amorphous oxide of In and Zn in the atomic ratio 2:1, O atom (neighbours In at 2.05 Å (which has 4 O), In at 2.16 Å (6 O), In at 2.38 Å (6 O), In at 2.41 Å (6 O); 1.82 Å from the defect) at an O vacancy (charge +2; the missing O was bonded to 3 In; nearest metals In at 2.2 Å, In at 2.4 Å, In at 2.6 Å, In at 3.2 Å and Zn at 3.3 Å), 1 eV broadening, energy scale calibrated to ZnO's measured peak
functional: r2SCAN with a full core hole
remark: such values missed their lab check; a learned potential made the glass
onset of the O K-edge absorption (where the cross-section reaches 0.25 Mb): 531.18 eV
centroid of the O K-edge absorption (over 528 to 548 eV): 538.12 eV
peak energy of the O K-edge absorption (1st of 2 peaks): 533.5 eV
peak energy of the O K-edge absorption (2nd of 2 peaks): 537.3 eV